Calculations on a neutral Si monovacancy in tetragonal VTaSi2As2 (P4mm) (24-atom supercell, referenced to the pure elements) with MACE-MPA-0 (machine-learned potential) yield a formation energy of 2.0 eV.

With PET-OMat-S (machine-learned potential), we obtain for a neutral W antisite on the Pt site (next to 9 Pt and 3 W) in rhombohedral Pt5W (R32) (Pt-rich environment, 24 atoms per supercell) a formation energy of 1.2 eV.

Calculations on a neutral Li monovacancy in tetragonal GaLiO2 (I-42d) (32-atom supercell, referenced to the pure elements) with vdW-DF (remark: doubtful: it includes the strain energy of another functional's geometry) yield a formation energy of 5.3 eV.

With SevenNet-l3i5 (machine-learned potential), we obtain for a neutral Cu vacancy (site 1 of 2) in Cu2In2SiS6 (Cc) (44-atom cell, from the pure elements) a formation energy of 0.3 eV.

Calculations on a neutral Al monovacancy (next to 8 Al and 4 Cu) in tetragonal Al6CuTa (P4/mmm) (32-atom supercell, referenced to the pure elements) with PBEsol yield a formation energy of 0.0 eV.

Calculations on a neutral Al antisite on the Nb site in cubic AlFeMnNb (F-43m) (32-atom supercell, referenced to the pure elements) with PBEsol yield a formation energy of 0.3 eV.

With SCAN, we obtain for a neutral O monovacancy (site 1 of 2) in tetragonal YGe2TaO8 (I-4m2) (36-atom supercell, referenced to the pure elements) (remark: doubtful: it includes the strain energy of another functional's geometry) a formation energy of 3.8 eV.

Calculations on a neutral Sr monovacancy (site 3 of 3) in hexagonal Au3Sr7 (P6_3mc) (Sr-rich environment, 40 atoms per supercell) with PBEsol yield a formation energy of 1.2 eV.

With MS1, we obtain for a neutral Pt vacancy (site 5 of 5) in Ru2Pt5AgAl7 (Cm) (45-atom cell, from the pure elements) (remark: doubtful: it includes the strain energy of another functional's geometry) a formation energy of 2.3 eV.

Calculations on a neutral Ga-on-Zr antisite in Zr4ZnGa (I422) (24-atom cell, from the pure elements) with PET-OMat-S (machine-learned potential) yield a formation energy of 0.2 eV.

Calculations on a neutral Se monovacancy (site 2 of 3) in monoclinic AgCsPSe3 (P2_1/c) (24-atom supercell, referenced to the pure elements) with LAK (remark: doubtful: it includes the strain energy of another functional's geometry) yield a formation energy of 1.0 eV.

With r2SCAN+rVV10, we obtain for a neutral Si monovacancy (site 4 of 4) in monoclinic Ni3Co5Si4 (Pm) (24-atom supercell, referenced to the pure elements) (remark: doubtful: it includes the strain energy of another functional's geometry) a formation energy of 2.2 eV.

With HSE06, we obtain for a neutral Zn monovacancy (5-fold site) in tetragonal Zn4ScLa3 (P4/mmm) (32-atom supercell, referenced to the pure elements) (remark: doubtful: it includes the strain energy of another functional's geometry) a formation energy of 1.4 eV.

Calculations on a neutral As monovacancy (next to 2 Al and 2 In) in orthorhombic Al2In3P2As3 (Imm2) (30-atom supercell, referenced to the pure elements) with HSE06 (remark: doubtful: it includes the strain energy of another functional's geometry) yield a formation energy of 3.6 eV.

Calculations on a neutral Se antisite on the S site (next to 3 Ta) in trigonal TaHf2S2Se4 (P3m1) (36-atom supercell, referenced to the pure elements) with PET-OMat-S (machine-learned potential) (remark: doubtful: it includes the strain energy of another functional's geometry) yield a formation energy of 0.3 eV.

With rVV10, we obtain for a neutral Se monovacancy (site 4 of 4) in trigonal WNbS2Se2 (P3m1) (48-atom supercell, referenced to the pure elements) a formation energy of 2.0 eV.